Calculated properties

## TiCoCu2 in P4mm, (001) in-plane biaxial strain of +1.5%
MACE-MPA-0 (machine-learned potential) results
volume: 13 Å³/atom

## GaAlPSb in Pmm2
GGA-PBEsol results
volume: 24 Å³/atom

## InB2Sb2As in Imm2
GGA-PBEsol results
elastic Debye temperature: 360.6 K

## rutile VO2 in P42/mnm, -1.5% uniaxial strain along [001], other dimensions held
GGA-PBEsol results
net moment: 0.3 μB/atom

## CoCuNi in P3m1
EAM (force field) results
elastic constant C44: 60.08 GPa
Poisson's ratio (Hill average): 0.303
longitudinal speed of sound in a polycrystal: 5.284 km/s
transverse speed of sound in a polycrystal: 2.811 km/s
elastic Debye temperature: 417.3 K

## HgGeF6 in P4/mmm
DFT-LDA results
calculated band gap: 0.0 eV

## Mg2Cu3O5 in I-4m2
SCAN results
remark: doubtful: it includes the strain energy of another functional's geometry
energy of formation: -1.5 eV/atom

## Fe3CoPt3Ni5 in Pmm2, -2.25% biaxial strain in the (001) plane
RPBE results
density of states within about 0.4 eV of the Fermi level: 0.810 states/eV per atom
spin polarisation near the Fermi level: -53.27 %
largest spin moment on one atom: 3.071 μB

## YScAlN3 in P2/c, P = 15 GPa
GGA-PBEsol results
longest distance from Al to its first shell of neighbours: 2.203 Å
change in volume: -6.393 %

## CoCuAl in Pm
GGA-PBE results
volume: 12 Å³/atom

## InGaAsSb in P3m1
GGA-PBE results
lattice constant a: 4.371 Å
lattice constant c: 7.264 Å
density: 5.267 g/cm³
mean distance to the nearest neighbour: 2.656 Å
shortest distance from Sb to its first shell of neighbours: 2.699 Å
longest distance from Sb to its first shell of neighbours: 2.780 Å

## ordered NiSi0.75Ge0.25 in Pm, -2.25% (010) biaxial strain, out-of-plane dimension fixed
GGA-PBEsol results
density of states within about 0.2 eV of the Fermi level: 0.267 states/eV per atom

## LiAsF6 in R-3, ε_[11-20] = -2%, uniaxial
GGA-PBE results
calculated smallest direct gap: 5.116 eV

## B3 BeSe
GW (G0W0 from PBE) results
calculated band gap: 3.8 eV
measured: band gap 4.2 eV

## ordered Cd0.5Zn0.5Te in P-4m2
PBEsol+U results
remark: without LO-TO splitting
top optical phonon: 172 cm-1

## AuMnV2O7 in C2
PET-OMat-S (machine-learned potential) results
bulk modulus: 66 GPa

## LiTaF3 in P6_3/mmc
GGA-PBE results
remark: without LO-TO splitting
top optical phonon: 564 cm-1

## InBN2 in P-6m2, on the lattice of GaBN2
r2SCAN+rVV10 results
mean distance to the nearest neighbour: 1.692 Å
mean distance from the In site to its 3 nearest neighbours: 1.692 Å

## As2ScB3N6 in P3m1, fixed As2AlB3N6 cell
PBE+D3(BJ) results
density of states within about 0.4 eV of the Fermi level: 0.244 states/eV per atom

## Ba2LaRuO6 in R-3, P = 5 GPa
RPBE results
net moment: 0.3 μB/atom

## Li2InAs in P6_3/mmc, P = 2 GPa
MACE-MPA-0 (machine-learned potential) results
volume: 21 Å³/atom

## anti-Ruddlesden–Popper Ba4As2O in I4/mmm
GGA-PBEsol results
volume: 32 Å³/atom

## Al4TeSeS2 in P3m1, ε_[1-100] = +1.5%, uniaxial
GW (G0W0 from PBEsol) results
calculated smallest direct gap: 1.939 eV

## Hf2GeSi3 in C2
PET-OMat-S (machine-learned potential) results
energy of formation: -0.5 eV/atom

## Rb2SnBrClI4 in I4mm
r2SCAN+D3(BJ) results
volume: 39 Å³/atom

## Pt5Ni3Ge2Si6 in Pm, ε_[100] = +0.75%, uniaxial
GGA-PBE results
density of states within about 0.4 eV of the Fermi level: 0.305 states/eV per atom
energy relative to the unstrained cell: 0.517 meV/atom
uniaxial stress, positive in tension: 1.417 GPa

## WMoSe4, sheet
PW91 results
ionization energy: 5.0 eV

## VWO5 in I4mm
SevenNet-l3i5 (machine-learned potential) results
volume: 18 Å³/atom

## In3GaSe3S in P3m1
PBE+D3(BJ) results
bulk modulus: 29 GPa

## YSc2InN4 in R-3m, -3.6% uniaxial strain along [0001]
PET-MAD-S 1.6+D3(BJ) (machine-learned potential) results
volume: 12 Å³/atom

## RuSi in Fm-3m
PW91 results
remark: doubtful
density of states within about 0.2 eV of the Fermi level: 0.284 states/eV per atom

## CuAu-ordered InGaP2 in P-4m2, on the lattice of InAlP2
revTPSS results
hole mass (harmonic mean over directions): 0.170 m_e